At the PET-OMAD-S (machine-learned potential) level, TaTi₂PdSi₄ (Pmmm, No. 47) shows an atomic volume of 14 Å³ per atom.
According to DFT-PBEsol, ordered Sn₀.₂₅Ge₀.₇₅ (R3m, No. 160) (-1.5% uniaxial deformation along [112̄0]) has an atomic volume of 26 Å³ per atom.
At the PBE+D3(BJ) level, HfAsI (P3m1, No. 156) (+1% equibiaxial strain in (0001)) shows a lowest zone-center optical phonon frequency (negative if imaginary) of 76.45 1/cm and a mean clamped-ion dielectric constant of 11.91.
According to DFT-PBEsol, 413 MAX phase Ti₄AlN₃ (+2% equibiaxial strain in (0001)) has a unit-cell edge length a of 3.024 angstrom, a lattice constant c of 22.98 angstrom, a calculated density of 4.754 g/cc, an average nearest-neighbor distance of 2.181 angstrom, a minimum first-shell distance around Al of 2.822 angstrom and a longest Al–neighbour distance in the first coordination sphere of 3.024 angstrom. In the lab, unstrained Ti4AlN3 (P63/mmc) shows a density of 4.76 g/cm³. In the lab, unstrained Ti4AlN3 (hexagonal, P63/mmc) shows a = 2.99, c = 23.38 Å (298 K).